First-principles data

r2SCAN ΔSCF on r2SCAN+rVV10 geometries run on GaN(10-10) with one NH2 adsorbed at each top-layer Ga site and one H at each top-layer N site, O atom (in O2; bonded to O, and to Ga of the surface; accepting an H bond from N) of reacted O3 (split into H2NO (with NH2 from the slab, with no bond to the surface) and O2 (on Ga)), surface concentration Γ = 1.01 nm⁻² (remark: its lab check passed, but had no case like this; other products may be lower) finished: core-level O 1s binding energy (from the vacuum level of the adsorbate-free surface, calibrated to one measured line) = 536.15 eV
r2SCAN with half a core hole run on a-InGaZnO4 at a low density of 5.24 g/cm³, O atom (neighbours Ga at 1.93 Å (which has 5 O), Ga at 1.97 Å (4 O), Zn at 2.05 Å (5 O), In at 2.19 Å (5 O)), pristine, quenched model 1, 1 eV broadening, energies calibrated against the measured ZnO peak (remark: not checked against measurements; a learned potential made the glass) finished: peak cross-section of the O K-edge absorption (1st of 2 peaks) = 0.91 Mb, peak cross-section of the O K-edge absorption (2nd of 2 peaks) = 1.93 Mb
r2SCAN run on amorphous phase of In-Ga-Zn-O with 2:1:3 cation stoichiometry, O atom (bonded to 1 In and 3 Zn; 3.30 Å from the defect) at interstitial H (charge -1; as a hydroxyl; nearest metals Zn at 2.5 Å, Zn at 2.6 Å, Zn at 2.6 Å, Ga at 2.7 Å and In at 2.7 Å) (remark: not checked against measurements; a learned potential made the glass; it may ionize in a larger cell; metals trap two of the electrons, and in HSE06 such forms are almost never as stable as charge +1; without the cell's charged background, about 0.2 eV higher per unit of positive charge; with the core hole its sign may differ) finished: initial-state O 1s binding-energy shift (relative to its element's mean in the defect-free film) = -0.03 eV, initial-state O 1s binding-energy shift (relative to the same atom without the defect) = -0.09 eV
rev-vdW-DF2 run on reaction AlH3(N(CH3)3)* → AlH3* + N(CH3)3* on Al/Ir-terminated IrAl(110) precovered with 2.9 CH2CHCH2 per nm², supercell area of 1.02 nm² (remark: this method missed its lab check on clean surfaces' barriers; a bond is so stretched that an adsorbate may be little more than its pieces; the barrier may be far too high, as the path may not begin at the reactant's lowest pose; only an estimate, as no saddle converged) finished: activation barrier from the adsorbed reactant = 0.72 eV
r2SCAN+rVV10 run on amorphous Ga2O3 network, reaction Ga-O + HF → Ga-F + H-O of one molecule with one Ga-O bond, post-reaction structure for one scissile bond (1.79 Å, chosen for a low TS), attacked Ga center bound to 4 O, leaving-group O to 2 Ga at 103° to the scissile bond (remark: a learned potential made the glass; other bonds change too; the molecule falls apart with next to no barrier; the attacked bond doesn't fully break) finished: Bader charge of the attacked Ga = 2.00 e, Bader charge of the leaving O = -1.25 e, Bader charge of the molecule's F = -0.79 e, Bader charge of the transferred H = 0.64 e
r2SCAN on r2SCAN+rVV10 geometries run on the 180° domain wall on (010) in polar orthorhombic (Pca21) Hf0.250Zr0.750O2, with the tetragonal pattern reversed and the polar layers in register, which is locally Pbca, one random arrangement of 168 sites (remark: not checked against measurements) finished: wall energy = -18 mJ/m²
transition-state theory on r2SCAN+rVV10 run on amorphous hydrogenated silicon carbonitride (a-SiCN:H) containing 21 at.% hydrogen (Si46N32C26H28 model), reaction Si-N + HCl → Si-Cl + H-N of one molecule with one Si-N bond, at one 1.71 Å bond picked for a low transition state and as typical, with the attacked Si bonded to 1 H and 3 N, and the leaving N to 1 H and 2 Si at angles of 92° and 131° to the bond (remark: not checked against measurements; the glass is a bond-switching model; this glass's gap and easiest reactions may be those of defects; the highest of 2 saddles; the attacked bond doesn't fully break; no tunnelling or back reaction) finished: log10 of the rate constant in s⁻¹ (once the molecule is beside the bond, 400 °C) = 11.5, log10 of the rate per bond in s⁻¹ (in equilibrium with the gas at 1 bar, 400 °C) = 8.5, log10 of the rate constant in s⁻¹ (once the molecule is beside the bond, 900 °C) = 11.9, log10 of the rate per bond in s⁻¹ (in equilibrium with the gas at 1 bar, 900 °C) = 7.3
binary-encounter-Bethe (BEB) theory on G0W0 levels//ωB97X-D3(BJ) run on gaseous WCl, name: tungsten monochloride (remark: not checked against measurements) finished: electron-impact ionization rate coefficient (Maxwellian electrons, kT = 2 eV) = 8.4e-16 m³/s, electron-impact ionization rate coefficient (Maxwellian electrons, kT = 3 eV) = 5.1e-15 m³/s, electron-impact ionization rate coefficient (Maxwellian electrons, kT = 5 eV) = 2.5e-14 m³/s, electron-impact ionization rate coefficient (Maxwellian electrons, kT = 10 eV) = 9.9e-14 m³/s
r2SCAN run on PtAl2 (Fm-3m), fluorite structure, [100] tension superimposed on a constant hydrostatic tension of 2 GPa, other stress components relaxed, stress and strain relative to the hydrostatic state (remark: past the first instability in r2SCAN) finished: transverse strain (along [010], at 40% tensile strain) = -10.5 %, transverse strain (along [010], at 42.5% tensile strain) = -10.8 %, transverse strain (along [010], at 45% tensile strain) = -11.0 %, transverse strain (along [010], at 47.5% tensile strain) = -11.3 %, transverse strain (along [010], at 50% tensile strain) = -11.5 %, transverse strain (along [010], at 52.5% tensile strain) = -11.7 %
r2SCAN+rVV10 run on In4AsP3 (P-43m), interstitial Pd, an ordered alloy finished: distance from the Pd atom to its nearest neighbour, P (charge +1) = 2.42 Å
B3LYP-D4/C-PCM with no outer waters run on aqueous-phase [Ba(C2H4NO2)(H2O)8]+, capped square antiprismatic, singlet, ligand bound by 1 carboxyl O; ligand, in any protonation state: glycinate finished: O-H bond length of the most positive H = 0.970 Å, zero-point energy = 672.7 kJ/mol, coordination number of Ba = 9
HSE06-D3(BJ)//r2SCAN+rVV10 with a CCSD(T) cluster correction run on (0001) β-Si3N4 bearing 6.0 Si-H bonds and 6.0 NH groups per nm², etch step (*N)2(*NH)SiH + HF(g) + NH3(g) → (*N)2(*NH)SiF + H2(g) + NH3(g) (HF replacing H, with NH3 as the proton's relay), cell area 1.50 nm² (remark: not checked against measurements) finished: co-adsorption energy of both molecules before reaction (negative if bound) = -0.98 eV, reaction energy (from the separated reactants to the separated products) = -1.52 eV, reaction energy (from the separated reactants to the adsorbed products, before desorption) = -1.89 eV, desorption energy of both gaseous products = 0.37 eV
r2SCAN run on AlN (P63mc), cleavage on the (10-11) plane, wurtzite, cleavage between layers 0.39 Å apart, Al/Al terminations finished: largest atomic magnetic moment (at a rigid opening of 1.9 Å) = 0.15 μB, largest atomic magnetic moment (at a rigid opening of 2.6 Å) = 0.31 μB, largest atomic magnetic moment (at a rigid opening of 3.6 Å) = 0.34 μB
optB88-vdW//rev-vdW-DF2 run on N2H4* → NH2NH* + H* on Ru(10-15) precovered with 0.6 cymene nm⁻², 1.69 nm² cell, cymene: p-cymene (remark: the same calculation in rev-vdW-DF2 missed its lab check on clean surfaces' barriers; the search may have missed a lower arrangement of the layer; any barrier to entering the layer is left out) finished: energy of the transition state relative to the gas-phase reactant = -1.22 eV
r2SCAN molecular dynamics run on amorphous HfO2 with 6.7 OH per nm², then modified (OH replaced by Cl: 3.3 per nm²), recoil ejection of Hf from the surface, kick along the outward normal to the Hf atom, which has 5 Hf-O and 2 Hf-Cl bonds to the surface and lies 3.39 Å below the highest atom, 1.19 nm² cell at 0 K, one trajectory after a recoil of 15.57 eV, the departing fragment being the kicked atoms with any ligands that hung on them, less any that have broken away (remark: may be off, as the trajectory didn't conserve energy well; a learned potential made the glass) finished: magnetic moment within the departing fragment's atomic spheres (at 166.49 fs) = 0.00 μB, magnetic moment within the departing fragment's atomic spheres (at 210.94 fs) = 0.00 μB, magnetic moment within the departing fragment's atomic spheres (at 257.84 fs) = 0.00 μB, magnetic moment within the departing fragment's atomic spheres (at 309.67 fs) = 0.00 μB, magnetic moment within the departing fragment's atomic spheres (at 404.06 fs) = 0.00 μB, magnetic moment within the departing fragment's atomic spheres (at 458.55 fs) = 0.00 μB
rev-vdW-DF2//r2SCAN+rVV10 run on hydroxylated (101) surface of α-cristobalite SiO2, 4.9 OH nm⁻², all single silanols, reaction O-WCl4* + N2H4 → O-WCl3(NHNH2)* + HCl (co-reactant's ligand exchange; following O-H* + WCl5 → O-WCl4* + HCl; the grafted W is bonded to one O and one OH of the surface), 1.63 nm² supercell (remark: r2SCAN+rVV10 missed its lab check on barriers; the saddle may be that of another motion) finished: activation barrier (from the adsorbed state) = 1.29 eV, transition-state energy (relative to the separated reactants) = -0.38 eV
r2SCAN molecular dynamics run on GaP (F-43m), recoiling Ga atom, PKA coordinated by 4 P, 144-atom supercell, 0 K, recoil direction [-1 0.15 0.55], 46° from the direction to a bonded neighbor, impact parameter 1.1 Å with the P atom 4.4 Å ahead (remark: not checked against measurements; may depend on the cell's size, as an interstitial ended nearer an image of its vacancy) finished: threshold displacement energy (for any lasting damage) = 26.0 eV, threshold displacement energy (for a Frenkel pair, not necessarily of the struck atom) = 26.0 eV
r2SCAN+rVV10 run on clean Si(001)-2×1, band of the Si-H stretch of SiH bonded to three Si (one mode per cell) at the reacting site after the step GeH3CH3(g) → GeH2CH3* + H* (at the two atoms of one dimer (bare Si and bare Si)), 2.4 nm² cell (remark: the product may have lower forms) finished: harmonic wavenumber = 2157 cm-1, anharmonic wavenumber (Morse estimate) = 2077 cm-1, harmonic wavenumber with D in place of H = 1551 cm-1
r2SCAN+rVV10 run on one Ca atom on free-standing monolayer 1T-TiS2 with one S vacancy in the upper face, at the transition state for passing through finished: height above the sheet's mid-plane = -1.48 Å, Bader charge of Ca = 1.50 e, Hirshfeld moment of Ca = 0.01 μB, net spin moment = 4 μB, shortest Ca-S distance = 2.52 Å, shortest Ca-Ti distance = 3.50 Å
r2SCAN molecular dynamics run on initially bare Pt(111), then modified (added Cl: 1.2 per nm²), recoil ejection of Cl from the surface, kick along the outward normal to the Cl atom, which has 3 Cl-Pt bonds to the surface and is outermost, 0.80 nm² cell at 0 K, one trajectory after a recoil of 3.014 eV finished: magnetic moment within the Cl's atomic spheres (at 14.49 fs) = 0.05 μB, magnetic moment within the Cl's atomic spheres (at 27.71 fs) = 0.09 μB, magnetic moment within the Cl's atomic spheres (at 47.81 fs) = 0.25 μB, magnetic moment within the Cl's atomic spheres (at 73.92 fs) = 0.45 μB, magnetic moment within the Cl's atomic spheres (at 105.18 fs) = 0.52 μB
optB88-vdW on rev-vdW-DF2 geometries run on adsorbate-free rutile-type SnO2(110), ordered monolayer of the phosphonic acid C6H7O3P (R-PO(OH)2 → RPO3H* + H*, R = phenyl, H* on a surface anion) (remark: not checked against measurements; sensitive to the slab's thickness; a small difference, which magnifies errors; at one density or more, a proton has passed between the heads, so the equation gives their average form; at one density or more, protons moved, so the layer isn't quite the equation's product) finished: reaction energy per added molecule (on going from 2.33 to 3.11 per nm², negative if favourable) = -2.7 eV
HSE06 run on interstitial C near the nitrided SiO2/4H-SiC(11-20) interface, depth 0.1 Å in a-SiO2 from interface 2, q = +2: 1 H, 1 N and 1 Si neighbours, q = -2: 1 O and 2 Si neighbours (remark: one site in one model; its rebonding leaves an atom further out short of a bond) finished: net spin moment (charge state -2) = 0.00 μB, length of the C atom's shortest bond, to O (charge state -2) = 1.464 Å, intrinsic atomic orbital (IAO) charge of the C atom (charge state -2) = -0.80 e
transition-state theory with Eckart tunneling on CCSD(T)//ωB97X-D3(BJ) run on Mo(OH)Cl4 + H2O → Mo(OH)2Cl3 + HCl (gas-phase protonolysis) (remark: the same calculation in ωB97M-V missed its lab check on rates; its basis overbinds saddles with such heavy atoms, so the barrier is probably too low) finished: log10 of the rate constant in cm³ molecule⁻¹ s⁻¹ (100 °C, high-pressure limit) = -15.8, log10 of the rate constant in cm³ molecule⁻¹ s⁻¹ (200 °C, high-pressure limit) = -15.4, log10 of the rate constant in cm³ molecule⁻¹ s⁻¹ (300 °C, high-pressure limit) = -15.1, log10 of the rate constant in cm³ molecule⁻¹ s⁻¹ (400 °C, high-pressure limit) = -14.9
PBEsol on rescaled r2SCAN geometries run on Pt2Al3 (P-3m1), free-standing 2.08 nm thick (0001) film, 20 atomic layers, both faces Al-terminated and cut 0.97 Å above the next Pt layer, 300 K, current along [1-100] (remark: not checked against measurements) finished: ballistic conductance per width (Fermi level shifted by -0.2 eV) = 13.9 G₀/nm, ballistic conductance per width (Fermi level shifted by -0.1 eV) = 13.1 G₀/nm, ballistic conductance per width (Fermi level shifted by +0.1 eV) = 11.6 G₀/nm, ballistic conductance per width (Fermi level shifted by +0.2 eV) = 10.9 G₀/nm